compound	case	functional	remark	result
CCCHCHCHCC(ads) → CCHCHCHCC(ads) + C(ads) on Rh(100)	-	rev-vdW-DF2	not checked against measurements	energy of reaction with all species adsorbed separately -0.51 eV
reaction Zr(CH3O)(MeCp)2(CH3)* → Zr(CH3O)(MeCp)2(CH2)* + H* on Si-terminated ZrSi2(021) (axes c < a < b)	-	r²SCAN+rVV10//rev-vdW-DF2	this method puts whole depositions too far uphill	energy of reaction with all species adsorbed separately -0.86 eV
reaction Al(C2H5)(Cp)* → Al(C2H5)* + (Cp)* on Al/Ru-terminated RuAl(110)	-	optB88-vdW//rev-vdW-DF2	this method puts whole depositions too far uphill; an adsorbate's ring lies on the surface, and has nearly left its metal	energy of reaction with all species adsorbed separately -0.28 eV
hydroxylated bixbyite In2O3(111) with 3.4×10¹⁴ cm⁻² bridging OH groups	reaction O-H* + WF6 → O-WF5* + HF (first ligand exchange), 1.78 nm² cell	RPBE//r²SCAN+rVV10	not checked against measurements	ΔE_rxn from the separated reactants to the separated products, at the most favourable site found -0.53 eV
decomposition of Si2Cl6* into SiCl2SiCl3* and Cl* over Ni/Si-terminated NiSi(010) (lattice constants ordered b < a < c)	-	optB88-vdW//rev-vdW-DF2	not checked against measurements	energy of reaction with all species adsorbed separately -1.34 eV
WCl6* + BH2* → WCl5* + BH2Cl* on W(110)	-	optB88-vdW//rev-vdW-DF2	this method puts whole depositions too far uphill	energy of reaction with all species adsorbed separately -2.95 eV
uncovered Co(0001) surface	reaction AlMe3 → AlMe2* + Me* (dissociative adsorption), 0.84 nm² cell	rev-vdW-DF2//r²SCAN+rVV10	not checked against measurements; other bonds change too	energy of reaction, from isolated reactants to product -2.10 eV
reaction HfH(cyclo[CCHCHCHCH])Cl* → Hf(cyclo[CCHCHCHCH])Cl* + H* on Hf/N-terminated HfN(100)	-	RPBE//rev-vdW-DF2	this method puts whole depositions too far uphill	energy of reaction with all species adsorbed separately 0.60 eV
H abstraction from adsorbed Hhfac, leaving hfac* and H*, on the (100) surface of Ir	Hhfac: hexafluoroacetylacetone (enol), hfac: hexafluoroacetylacetonate	optB88-vdW//rev-vdW-DF2	not checked against measurements	energy of reaction with all species adsorbed separately -0.13 eV
β-Si3N4(0001) surface with 6.0 NH2/nm² and 6.0 NH/nm²	reaction N-TaCl4* + N2H4 → N-TaCl3(NHNH2)* + HCl (co-reactant's ligand exchange; following N-H* + TaCl5 → N-TaCl4* + HCl; the grafted Ta is bonded to one N of the surface; one surface proton has also moved), 1.50 nm² cell	HSE06-D3(BJ)//r²SCAN+rVV10 with a ωB97M-V cluster correction	not checked against measurements; other bonds change too	ΔE_rxn (separated reactants → separated products) 1.28 eV; energy of the adsorbed products relative to the separated reactants, prior to desorption 0.39 eV; desorption energy of the gas-phase product 0.88 eV
reaction Al(hfac)I2* → Al(hfac)I* + I* on Al/Cu-terminated θ-CuAl2(101)	hfac: hexafluoroacetylacetonate	r²SCAN+rVV10//rev-vdW-DF2	this method puts whole depositions too far uphill	energy of reaction with all species adsorbed separately -0.84 eV
reaction AlH2(Cp)* → AlH(Cp)* + H* on Al-terminated NiAl(100)	-	r²SCAN+rVV10//rev-vdW-DF2	this method puts whole depositions too far uphill; an adsorbate's ring lies on the surface, and has nearly left its metal	energy of reaction with all species adsorbed separately 0.02 eV